Simulation summary

compound, symmetry, case, functional, remark, E_f [eV]
Cd4Hg2S3Se3, "P1, no. 1", "neutral Se vacancy defect (VSe) (next to 3 Cd and 1 Hg), 24-atom cell, from the pure elements", MACE-MPA-0+D3(BJ) (machine-learned potential), -, 2.03
GeBiSbSe4, R3m, "neutral Se vacancy (next to 3 Sb), 28-atom cell, from the pure elements", DFT-LDA, -, 1.61
KMnBi, P4/nmm, "neutral Mn vacancy, 24-atom cell, from the pure elements", optB88-vdW, doubtful: it includes the strain energy of another functional's geometry, 0.45
GaInSe2, "P-6m2, no. 187", "neutral Se vacancy defect (VSe) (next to 3 Ga), 32-atom cell, from the pure elements", PET-OMat-S+D3(BJ) (machine-learned potential), -, 3.05
Cu2Ge2La, "I4/mmm, no. 139", "neutral La-on-Cu antisite defect (LaCu), 25-atom cell, from the pure elements", r2SCAN meta-GGA, -, 2.54
Sb4S4BrI3, Pm, "neutral S vacancy (site 3 of 4), 24-atom cell, from the pure elements", PBE+D3(BJ), -, 1.64
LT-GePtTi, -, "neutral Ti-on-Pt antisite defect (TiPt), 48-atom cell, from the pure elements", r2SCAN meta-GGA, -, 4.28
R8 silicon, "R-3, no. 148", "neutral lattice vacancy (VSi) (site 2 of 2), 32-atom cell, from the pure elements", DFT (PBE), -, 2.43
Mg4ZnO5, C2/m, "neutral Zn-on-Mg antisite (site 2 of 2), 30-atom cell, from the pure elements", MACE-MPA-0 (machine-learned potential), -, 2.78
Cu2GeSiSr2, "Pmm2, no. 25", "neutral Si self-interstitial (Si_i), 24-atom cell, from the pure elements", DFT (PBEsol), -, 0.50
InGaAlAs3, P1, "neutral In-on-Ga antisite (site 2 of 2), 24-atom cell, from the pure elements", rSCAN, doubtful: it includes the strain energy of another functional's geometry, 0.06
fluorite calcium fluoride, -, "neutral F vacancy defect (VF), 24-atom cell, Ca-rich", DFT (PBE), -, 0.67
GaAlGeO5, Pc, "neutral Al vacancy (5-fold site), 32-atom cell, from the pure elements", DFT (PBE), -, 12.40
tetragonal diiron arsenide, -, "neutral As vacancy defect (VAs), 24-atom cell, As-rich", DFT (PBE), doubtful, 2.06
AgGeSc, "P31m, no. 157", "neutral Sc self-interstitial (Sc_i), 27-atom cell, from the pure elements", r2SCAN meta-GGA, doubtful: a label or description may not fit the structure that was computed, 3.11
AlGaIn2O6, "P-6m2, no. 187", "neutral O vacancy defect (VO) (next to 3 Al), 30-atom cell, from the pure elements", PBE+D3(BJ), doubtful: it includes the strain energy of another functional's geometry, 6.35
Co2Ni3Si10, C2/m, "neutral Co vacancy, 45-atom cell, from the pure elements", PET-OMat-S (machine-learned potential), -, 2.77
AlAs6Ga5, "R3, no. 146", "neutral Al-on-As antisite defect (AlAs) (site 4 of 4), 24-atom cell, from the pure elements", DFT (PBEsol), doubtful, 2.68
indium monotelluride (InTe), "I4/mcm, no. 140", "neutral In vacancy defect (VIn) (4-fold site), 32-atom cell, In-rich", DFT (PBE), doubtful: it includes the strain energy of another functional's geometry, 1.34
SnGe, P-3m1, "neutral Sn vacancy (next to 4 Ge), 32-atom cell, Ge-rich", SCAN, doubtful: it includes the strain energy of another functional's geometry, 2.71
C1b MnPtSb, -, "neutral Pt vacancy defect (VPt), 24-atom cell, from the pure elements", DFT (PBEsol), doubtful: it includes the strain energy of another functional's geometry, 2.03
barium iron niobate (Ba2FeNbO6), "P4/mmm, no. 123", "neutral O vacancy defect (VO) (next to 2 Nb), 30-atom cell, from the pure elements", DFT (PBEsol), not the ground state, 5.28
aluminum sulfide (Al2S3), "Cc, no. 9", "neutral interstitial Cu (Cu_i), 30-atom cell, S-rich", DFT (PBEsol), doubtful: it includes the strain energy of another functional's geometry, 1.79
N5Nb3Ta2, "P-6m2, no. 187", "neutral N vacancy defect (VN) (site 3 of 3), 40-atom cell, from the pure elements", r2SCAN+D3(BJ)-ATM, -, 5.03
Al3BN4, P-42m, "neutral H interstitial, under +2.4% of biaxial strain in the (001) plane, 32-atom cell, from the pure elements", MACE-MPA-0+D3(BJ) (machine-learned potential), -, 0.21
Ga2InN3, "Cm, no. 8", "neutral Ga vacancy defect (VGa) (site 1 of 4), 24-atom cell, from the pure elements", DFT (PBE), doubtful: it includes the strain energy of another functional's geometry, 6.99
Sn3SiGe4, P3m1, "neutral Sn vacancy (site 1 of 3), 32-atom cell, from the pure elements", DFT-LDA, doubtful: it includes the strain energy of another functional's geometry, 2.91
Fe3Co2Ni, P4/mmm, "neutral Co-on-Ni antisite, 24-atom cell, from the pure elements", DFT (PBEsol), -, -0.23
tetragonal silver(II) oxide, -, "neutral O vacancy defect (VO), 32-atom cell, Ag-rich", PET-MAD-S 1.6 (machine-learned potential), -, 0.88
TiNiSi2, P4/mmm, "neutral Ti vacancy, 32-atom cell, from the pure elements", SevenNet-0 (machine-learned potential), doubtful: it relaxed to a cell whose proportions differ from the given one's by over 8%, 1.62
Zr2Ti3N5, C2/m, "neutral Zr vacancy, 30-atom cell, from the pure elements", r2SCAN meta-GGA, -, 2.54
hexagonal tungsten disilicide, -, "neutral Si vacancy defect (VSi), 27-atom cell, W-rich", DFT (PBEsol), doubtful: it includes the strain energy of another functional's geometry, 0.92